Simulation summary

Mg$_{3}$Rh$_{2}$Zn$_{4}$ (C2/m), (100) facet, thickness t = 8.3 Å; HSE06 hybrid DFT (remark: doubtful: it includes the strain energy of another functional's geometry); surface energy 1.44 J/m2
MoRh2Al (P4/mmm), neutral O interstitial, 32-atom cell; DFT (PBEsol); density of states within about 0.4 eV of the Fermi level 0.457 states/eV per atom
HfSSe$_{3}$Zr, neutral Se vacancy (site 1 of 3) in a sheet, 48-atom host supercell; r2SCAN+D3(BJ)-ATM; work function 4.91 eV
BaCoO$_{5}$Ru (C2/c); DFT (PBEsol) (remark: doubtful); volume 13.3 Å³/atom
GaHfPt (P$\bar{6}$2c), Ta substituting for Hf, substituted fraction x = 1/12; MACE-MPA-0 (machine-learned potential); substitution energy 1.37 eV
BiCa$_{2}$F (P4/nmm), (100) facet, thickness t = 11.6 Å; SCAN+rVV10; electron affinity 2.35 eV
C$_{4}$Ge$_{11}$Si (Pm), B substituting for C (site 1 of 4), substituted fraction x = 1/8; revTPSS (remark: doubtful: it includes the strain energy of another functional's geometry); substitution energy -1.11 eV
N$_{2}$O$_{2}$Pt (R$\bar{3}$m), Co substituting for Pt, substituted fraction x = 1/7; rVV10 (remark: doubtful: the cell isn't fully relaxed); net spin moment of the cell 1 μB; largest spin moment on one atom 0.595 μB
La4Po3Te (Pm-3m); PET-MAD-S 1.6 (machine-learned potential); highest zone-centre vibration of the computed cell 126.0 cm⁻¹; energy of mixing from LaPo and LaTe in the Fm-3m structure 12.37 meV/atom
D03 AlCu$_{3}$, Bi substituting for Al, substituted fraction x = 1/8; r2SCAN+SOC (remark: doubtful); substitution energy 2.80 eV
PdSe2, (11-20) film, about 8 Å thick, with Mo for the outermost Pd; DFT (PBEsol); mean distance to the nearest neighbour 2.390 Å; height between the outermost atoms 6.591 Å; distance from a replaced site to the nearest atom of the rest of the film 2.353 Å
Ga$_{2}$Ge$_{4}$La$_{3}$, (001)-oriented film, slab thickness of about 8 Å, surface indexed in the ordered cell; optB88-vdW; density of states within about 0.2 eV of the Fermi level 0.457 states/eV per atom
MnMoVW (F$\bar{4}$3m); rSCAN; calculated gap between filled and empty levels 0.000 eV
B$_{2}$CLa (R$\bar{3}$m), neutral La vacancy (3-fold site), 48-atom cell, chemical potentials of the pure elements; PET-OMAD-S (machine-learned potential); defect formation energy 3.54 eV
Cd$_{2}$Hg$_{2}$Se$_{3}$Te (P3m1), As substituting for Se (next to 1 Cd and 3 Hg), substituted fraction x = 1/12; vdW-DF2 (remark: doubtful: it includes the strain energy of another functional's geometry); substitution energy 1.38 eV
CsCl-type CdLu, (110) facet, thickness t = 15.3 Å; rev-vdW-DF2 (remark: doubtful: it includes the strain energy of another functional's geometry); surface energy 1.23 J/m2